Computed values

Within r2SCAN+U, Li2Co3MnO8 [C2/m] is found to have an energy above the convex hull of 7 meV atom⁻¹ and a D_calc of 4.84 g/cm3.
Within DFT (r2SCAN), SrCa2SnH2 [#63] is found to have an energy above the convex hull of 18 meV atom⁻¹, a cohesive energy E_c of 3.04 eV/atom, a D_calc of 3.40 g/cm3 and a ΔE_f with SOC of -0.724 eV/atom.